Calculated properties

At the GGA-PBEsol level, NbCoCu (Imma) shows a V/N of 12.8 Å³/atom.
According to rigid-ion Morse (force field), GeTiO4 (#216) (-3% biaxial strain in the (001) plane) has a V/N of 21.6 Å³/atom.
According to LDA, HfZr (R-3m) has an average DOS within approximately ±0.2 eV of the Fermi level of 1.377 states/eV per atom, an average electron speed at the Fermi level of 4.997 10⁵ m/s and an energy per atom referenced to the P-6m2 structure of 45.42 meV atom⁻¹.
At the r²SCAN level, CdMg4S5 (R3m) (remark: doubtful: it includes the strain energy of another functional's geometry) shows a heat of formation of -1.49 eV atom⁻¹.